DFT results

La3NiPt2 (Pnma) by DFT (r2SCAN) → partial DOS of La 5d states at E_F per eV and La atom 0.85, partial DOS of La 4f states at E_F per eV and La atom 0.083, partial DOS of Ni 3d states at E_F per eV and Ni atom 0.33, partial DOS of Pt 5d states at E_F per eV and Pt atom 0.13
MoTa4OSe9 (R3m, #160) by r²SCAN+rVV10 → partial DOS of Ta 5d states at E_F per eV and Ta atom 1.17, partial DOS of Mo 4d states at E_F per eV and Mo atom 0.033, partial DOS of O 2p states at E_F per eV and O atom 0.32, partial DOS of Se 4p states at E_F per eV and Se atom 0.12
Zn3PtNi2Zr3 (P-62m, #189) by DFT (r2SCAN) → partial DOS of Zr 4d states at E_F per eV and Zr atom 0.93, partial DOS of Ni 3d states at E_F per eV and Ni atom 0.38, partial DOS of Pt 5d states at E_F per eV and Pt atom 0.18, partial DOS of Zn 3d states at E_F per eV and Zn atom 0.012
AuPd2La2 (Cmmm, #65) by DFT (r2SCAN) → partial DOS of La 5d states at E_F per eV and La atom 0.93, partial DOS of La 4f states at E_F per eV and La atom 0.10, partial DOS of Pd 4d states at E_F per eV and Pd atom 0.15, partial DOS of Au 5d states at E_F per eV and Au atom 0.083
Sr2Zn15Ga2 (R-3m) by DFT (r2SCAN) → partial DOS of Sr 4d states at E_F per eV and Sr atom 0.45, partial DOS of Zn 3d states at E_F per eV and Zn atom 0.005, partial DOS of Ga 4s states at E_F per eV and Ga atom 0.023, partial DOS of Ga 4p states at E_F per eV and Ga atom 0.19
Sn3In3Au4 (P3m1, #156) by DFT (r2SCAN) → partial DOS of Au 5d states at E_F per eV and Au atom 0.089, partial DOS of In 5s states at E_F per eV and In atom 0.11, partial DOS of In 5p states at E_F per eV and In atom 0.27, partial DOS of Sn 5s states at E_F per eV and Sn atom 0.091, partial DOS of Sn 5p states at E_F per eV and Sn atom 0.38
Al2Au8Cu3 (C2/m, #12) by DFT (r2SCAN) → partial DOS of Cu 3d states at E_F per eV and Cu atom 0.14, partial DOS of Au 5d states at E_F per eV and Au atom 0.098, partial DOS of Al 3p states at E_F per eV and Al atom 0.57
AgLuCsTe3 (Cmcm, #63) by r²SCAN+rVV10 → partial DOS of Ag 4d states at E_F per eV and Ag atom 0.19, partial DOS of Lu 5d states at E_F per eV and Lu atom 0.12, partial DOS of Lu 4f states at E_F per eV and Lu atom 0.005, partial DOS of Te 5s states at E_F per eV and Te atom 0.004, partial DOS of Te 5p states at E_F per eV and Te atom 0.62